DFT results

According to PET-OMat-S (machine-learned potential), Al3BP3Sb (Amm2, #38) has a shear modulus (Hill average) of 48.60 GPa, a Young's modulus (Hill average) of 121.7 GPa, a Poisson's ratio (Hill average) of 0.252, a Vickers hardness (empirical estimate) of 7.339 GPa, a longitudinal speed of sound in a polycrystal of 6.847 km/s and a transverse speed of sound in a polycrystal of 3.943 km/s.

According to PET-OMAD-S (machine-learned potential), In6PAs5 (C222, #21) has a shear modulus (Hill average) of 26.37 GPa, a Young's modulus (Hill average) of 68.29 GPa, a Poisson's ratio (Hill average) of 0.295, a Vickers hardness (empirical estimate) of 3.982 GPa, a longitudinal speed of sound in a polycrystal of 4.075 km/s and a transverse speed of sound in a polycrystal of 2.199 km/s.

According to DFT-PBEsol, AgCu2Sn4 (R-3m) has a shear modulus (Hill average) of 25.32 GPa, a Young's modulus (Hill average) of 68.63 GPa, an elastic constant C11 of 109.3 GPa, an elastic constant C12 of 68.95 GPa, an elastic constant C13 of 57.89 GPa and an elastic constant C33 of 123.2 GPa.

According to PET-OMat-S (machine-learned potential), PbCaAgNaCl6 (R3, #146) has a shear modulus (Hill average) of 7.77 GPa, a Young's modulus (Hill average) of 21.23 GPa, an elastic constant C11 of 37.49 GPa, an elastic constant C12 of 21.74 GPa, an elastic constant C13 of 21.37 GPa and an elastic constant C33 of 33.89 GPa.

At the MACE-MPA-0 (machine-learned potential) level, Cu6SiO8 (F-43m, #216) shows a shear modulus (Hill average) of 3.94 GPa, a Young's modulus (Hill average) of 11.48 GPa, an elastic constant C11 of 46.69 GPa, an elastic constant C12 of 44.47 GPa, an elastic constant C44 of 8.52 GPa and a Poisson's ratio (Hill average) of 0.458.

According to MACE-MPA-0 (machine-learned potential), ordered Zr2As0.25P0.75 (I4mm, #107) has a shear modulus (Hill average) of 72.09 GPa, a Young's modulus (Hill average) of 189.1 GPa, a highest zone-centre vibration of the computed cell of 317.9 cm⁻¹, an energy of mixing from Zr2As and Zr2P in the P4/nmm structure of 7.977 meV/atom, a Poisson's ratio (Hill average) of 0.312 and a longitudinal speed of sound in a polycrystal of 6.234 km/s.

At the PET-OMAD-S (machine-learned potential) level, In7P2AsSb4 (R3m) shows a shear modulus (Hill average) of 20.79 GPa, a Young's modulus (Hill average) of 54.28 GPa, an elastic constant C11 of 78.64 GPa, an elastic constant C12 of 31.65 GPa, an elastic constant C13 of 27.89 GPa and an elastic constant C33 of 86.76 GPa.

According to PET-OMAD-S+D3(BJ) (machine-learned potential), AlPS4 (I-4, #82) has a shear modulus (Hill average) of 16.70 GPa, a Young's modulus (Hill average) of 42.02 GPa, an elastic constant C11 of 51.60 GPa, an elastic constant C12 of 3.46 GPa, an elastic constant C13 of 31.17 GPa and an elastic constant C33 of 47.62 GPa.

According to PET-MAD-S 1.6 (machine-learned potential), Zr2TiSi2 (P4/mbm, #127) has a shear modulus (Hill average) of 88.10 GPa, a Young's modulus (Hill average) of 212.7 GPa, an elastic constant C11 of 236.7 GPa, an elastic constant C12 of 60.83 GPa, an elastic constant C13 of 76.21 GPa and an elastic constant C33 of 192.8 GPa.

When AlN (P63mc) is measured, the shear modulus is 131 GPa, the Young's modulus is 340 GPa (ceramic, 98% AlN), the C11 is 410.5 GPa (single crystal, ultrasonic pulse-echo), the C12 is 149 GPa, the C13 is 100 GPa and the C33 is 395 GPa (wurtzite). According to PET-OMAD-S (machine-learned potential), wurtzite AlN (P63mc) has a shear modulus (Hill average) of 117.1 GPa, a Young's modulus (Hill average) of 292.2 GPa, an elastic constant C11 of 370.2 GPa, an elastic constant C12 of 130.7 GPa, an elastic constant C13 of 93.87 GPa and an elastic constant C33 of 362.1 GPa.

At the DFT-PBEsol level, ordered CdS0.25Se0.5Te0.25 (P2/m, #10) shows a shear modulus (Hill average) of 28.86 GPa, a Young's modulus (Hill average) of 75.96 GPa, a Poisson's ratio (Hill average) of 0.316, a longitudinal speed of sound in a polycrystal of 3.923 km/s, a transverse speed of sound in a polycrystal of 2.034 km/s and an elastic Debye temperature of 238.9 K.

According to DFT-PBEsol, In2Ga4AlP7 (Imm2) has a shear modulus (Hill average) of 44.11 GPa, a Young's modulus (Hill average) of 111.6 GPa, a Poisson's ratio (Hill average) of 0.265, a Vickers hardness (empirical estimate) of 6.660 GPa and a longitudinal speed of sound in a polycrystal of 5.779 km/s.

At the PET-OMat-S (machine-learned potential) level, In5N2P2As (R3m, #160) shows a shear modulus (Hill average) of 29.63 GPa, a Young's modulus (Hill average) of 77.61 GPa, an elastic constant C11 of 108.8 GPa, an elastic constant C12 of 45.19 GPa, an elastic constant C13 of 41.56 GPa and an elastic constant C33 of 140.1 GPa.

At the vdW-DF-cx level, OsCsF6 (R-3, #148) shows a shear modulus (Hill average) of 7.83 GPa, a Young's modulus (Hill average) of 19.87 GPa, an elastic constant C11 of 29.88 GPa, an elastic constant C12 of 8.95 GPa, an elastic constant C13 of 4.20 GPa and an elastic constant C33 of 34.70 GPa.

According to PET-OMAD-S (machine-learned potential), Zn6CdTe7 (R3m, #160) has a shear modulus (Hill average) of 21.13 GPa, a Young's modulus (Hill average) of 55.18 GPa, an elastic constant C11 of 79.45 GPa, an elastic constant C12 of 32.87 GPa, an elastic constant C13 of 28.47 GPa and an elastic constant C33 of 87.24 GPa.

According to DFT-PBEsol, PbAuLa (P63mc, #186) has a shear modulus (Hill average) of 35.91 GPa, a Young's modulus (Hill average) of 92.28 GPa, an elastic constant C11 of 130.2 GPa, an elastic constant C12 of 72.05 GPa, an elastic constant C13 of 42.26 GPa and an elastic constant C33 of 91.26 GPa.

At the MACE-MPA-0 (machine-learned potential) level, Ba2Zn2SiSn (P-6m2) shows a shear modulus (Hill average) of 21.66 GPa, a Young's modulus (Hill average) of 54.84 GPa, an elastic constant C11 of 79.51 GPa, an elastic constant C12 of 33.56 GPa, an elastic constant C13 of 22.46 GPa and an elastic constant C33 of 49.52 GPa.

According to DFT-PBEsol, HfK2F4Cl2 (C2/m, #12) has a shear modulus (Hill average) of 10.28 GPa, a Young's modulus (Hill average) of 25.73 GPa, a Poisson's ratio (Hill average) of 0.251, a longitudinal speed of sound in a polycrystal of 2.917 km/s, a transverse speed of sound in a polycrystal of 1.682 km/s and an elastic Debye temperature of 203.2 K.

At the DFT-PBEsol level, TlRbCs3Br5 (P1, #1) shows a shear modulus (Hill average) of 5.80 GPa, a Young's modulus (Hill average) of 15.13 GPa, a highest zone-centre vibration of the computed cell of 89.49 cm⁻¹, an energy of mixing from Cs4TlBr5 and Rb4TlBr5 in the I4 structure of 2.835 meV/atom, a Poisson's ratio (Hill average) of 0.305 and a longitudinal speed of sound in a polycrystal of 2.218 km/s.

According to DFT-PBEsol, Rb3YCl6 (R-3) has a shear modulus (Hill average) of 5.18 GPa, a Young's modulus (Hill average) of 13.88 GPa, an elastic constant C11 of 26.52 GPa, an elastic constant C12 of 14.54 GPa and an elastic constant C13 of 9.26 GPa.

At the PET-OMAD-S+D3(BJ) (machine-learned potential) level, ordered Mg0.25Hg0.25Zn0.5Se (P-4m2, #115) shows a shear modulus (Hill average) of 18.74 GPa, a Young's modulus (Hill average) of 50.86 GPa, an elastic constant C11 of 90.85 GPa, an elastic constant C12 of 33.90 GPa, an elastic constant C13 of 52.30 GPa and an elastic constant C33 of 76.60 GPa.

According to DFT-PBEsol, Bi2ScNaO6 (R3, #146) has a shear modulus (Hill average) of 46.55 GPa, a Young's modulus (Hill average) of 121.4 GPa, an elastic constant C11 of 188.7 GPa, an elastic constant C12 of 93.27 GPa and an elastic constant C13 of 66.15 GPa.

According to MACE-MPA-0 (machine-learned potential), ZrSrP2O8 (C2/m, #12) has a shear modulus (Hill average) of 36.86 GPa, a Young's modulus (Hill average) of 91.70 GPa, a Poisson's ratio (Hill average) of 0.244, a longitudinal speed of sound in a polycrystal of 5.597 km/s, a transverse speed of sound in a polycrystal of 3.257 km/s and an elastic Debye temperature of 439.3 K.

At the DFT-PBEsol level, NbRbS3 (Amm2, #38) shows a shear modulus (Hill average) of 17.62 GPa, a Young's modulus (Hill average) of 46.32 GPa, a Poisson's ratio (Hill average) of 0.315, a longitudinal speed of sound in a polycrystal of 4.099 km/s, a transverse speed of sound in a polycrystal of 2.132 km/s and an elastic Debye temperature of 247.9 K.

At the PET-MAD-S 1.6 (machine-learned potential) level, Zn5Ga2Ag (I4/mmm, #139) shows a shear modulus (Hill average) of 10.66 GPa, a Young's modulus (Hill average) of 30.60 GPa, a Poisson's ratio (Hill average) of 0.435, a longitudinal speed of sound in a polycrystal of 3.447 km/s, a transverse speed of sound in a polycrystal of 1.171 km/s and an elastic Debye temperature of 159.6 K.

According to EAM (force field), TaCuAl (Imma) (remark: doubtful: it relaxed to a cell whose proportions differ from the given one's by over 8%) has a shear modulus (Hill average) of 38.38 GPa, a Young's modulus (Hill average) of 104.2 GPa, a Poisson's ratio (Hill average) of 0.358, a longitudinal speed of sound in a polycrystal of 4.188 km/s, a transverse speed of sound in a polycrystal of 1.972 km/s and an elastic Debye temperature of 266.6 K.

According to SevenNet-l3i5 (machine-learned potential), Pb2RuBaO6 (R-3, #148) has a shear modulus (Hill average) of 19.52 GPa, a Young's modulus (Hill average) of 53.79 GPa, an elastic constant C11 of 105.5 GPa, an elastic constant C12 of 78.53 GPa, an elastic constant C13 of 46.72 GPa and an elastic constant C33 of 109.4 GPa.

At the PET-OMAD-S (machine-learned potential) level, ordered In0.4Ga0.2Al0.4P (I-4m2, #119) shows a shear modulus (Hill average) of 35.59 GPa, a Young's modulus (Hill average) of 92.07 GPa, an elastic constant C11 of 130.4 GPa, an elastic constant C12 of 34.66 GPa, an elastic constant C13 of 58.05 GPa and an elastic constant C33 of 106.2 GPa.

At the DFT-PBEsol level, ordered Cd0.2Zn0.8Se0.2Te0.8 (Imm2, #44) shows a shear modulus (Hill average) of 22.28 GPa, a Young's modulus (Hill average) of 58.30 GPa, a Poisson's ratio (Hill average) of 0.308, a longitudinal speed of sound in a polycrystal of 3.742 km/s and a transverse speed of sound in a polycrystal of 1.971 km/s.

At the PET-OMat-S (machine-learned potential) level, TaV3P2 (I4mm) shows a shear modulus (Hill average) of 75.29 GPa, a Young's modulus (Hill average) of 201.4 GPa, an elastic constant C11 of 245.0 GPa, an elastic constant C12 of 210.6 GPa, an elastic constant C13 of 142.9 GPa and an elastic constant C33 of 387.0 GPa.

According to MACE-MPA-0 (machine-learned potential), AlAgSr2 (P4/mmm, #123) has a shear modulus (Hill average) of 17.84 GPa, a Young's modulus (Hill average) of 43.80 GPa, an elastic constant C11 of 45.26 GPa, an elastic constant C12 of 13.45 GPa, an elastic constant C13 of 20.50 GPa and an elastic constant C33 of 41.97 GPa.

At the PET-OMat-S (machine-learned potential) level, V2TiCN2 (P3m1, #156) shows a shear modulus (Hill average) of 187.9 GPa, a Young's modulus (Hill average) of 465.5 GPa, an elastic constant C11 of 559.6 GPa, an elastic constant C12 of 155.0 GPa, an elastic constant C13 of 125.5 GPa and an elastic constant C33 of 757.3 GPa.